{"compound": "3-atom Cu cluster on TiN(111), with a full layer of O in the places of the next N, and H on one O in three", "system": "lowest form found, unreacted with the surface", "method": "r2SCAN+rVV10", "remark": "this method missed its lab check; an idealized termination", "energy per atom above the bulk-metal reference [eV]": 1.82, "energy released per atom on forming the adsorbed cluster from free gas-phase atoms (positive if exothermic) [eV]": 2.31}
{"compound": "Rh_3 supported on Si(100)(2×1)-F, two F per dimer (one on each dimer atom)", "system": "lowest form found, including any reaction with the surface", "method": "PBEsol", "remark": "the same calculation in r2SCAN+rVV10 missed its lab check; may include a change of the surface itself; an atom lies within the surface; it reacts with the surface, and a lower structure may well be missing", "energy per atom above the bulk-metal reference [eV]": 0.24, "energy released per atom on forming the adsorbed cluster from free gas-phase atoms (positive if exothermic) [eV]": 6.43}
{"compound": "4-atom molybdenum cluster supported on monolayer PtSe₂ in the 1T phase", "system": "lowest form found, unreacted with the surface", "method": "PBEsol", "remark": "the same calculation in r2SCAN+rVV10 missed its lab check; rests on an intact structure that is metastable against reacting with the surface; the heaped form may be barely stable, or a saddle", "energy per atom above the bulk-metal reference [eV]": 2.88, "energy released per atom on forming the adsorbed cluster from free gas-phase atoms (positive if exothermic) [eV]": 4.24, "E_2 + E_2 − EN (adsorbed clusters, N the total number of atoms) [eV]": 3.36}
{"compound": "a 2-atom Mo cluster on α-cristobalite SiO2(101) with 4.9 F per nm²", "system": "lowest form found, unreacted with the surface", "method": "rev-vdW-DF2", "remark": "the same calculation in r2SCAN+rVV10 missed its lab check; a cluster changed between flat and heaped in this method", "energy per atom above the bulk-metal reference [eV]": 4.38, "energy released per atom on forming the adsorbed cluster from free gas-phase atoms (positive if exothermic) [eV]": 2.38}
{"compound": "clean m-HfO₂(1̄11) surface with an adsorbed Al_4 cluster", "system": "lowest form found, unreacted with the surface", "method": "PBEsol", "remark": "the same calculation in r2SCAN+rVV10 missed its lab check", "energy per atom above the bulk-metal reference [eV]": 0.92, "energy released per atom on forming the adsorbed cluster from free gas-phase atoms (positive if exothermic) [eV]": 2.89, "E_2 + E_2 − EN (adsorbed clusters, N the total number of atoms) [eV]": 1.32}
{"compound": "Pt3/MoS₂ monolayer, freestanding, with 1 in 16 top S atoms vacant", "system": "lowest form found, unreacted with the surface", "method": "PBEsol", "remark": "the same calculation in r2SCAN+rVV10 missed its lab check", "energy per atom above the bulk-metal reference [eV]": 1.32}